First-principles data

Calculations on gamma-N$_{4}$Sn$_{3}$ (compare: elements) with RPBE yield a RPBE band gap of 0.07 eV. Experiment gives N4Sn3 (Fd-3m) a band gap of 1.55 eV (γ, spinel). Calculations on Hf$_{2}$N$_{3}$Y [P$\bar{3}$m1, no. 164] (compare: mixture) with RPBE yield a RPBE band gap of 0.00 eV. With RPBE, we obtain for LaMoO$_{4}$ [C2/c, no. 15] (compare: mixture) a RPBE band gap of 0.33 eV. Calculations on Be$_{5}$NbRh$_{6}$ [Immm, no. 71] (compare: mixture) with RPBE yield a RPBE band gap of 0.00 eV.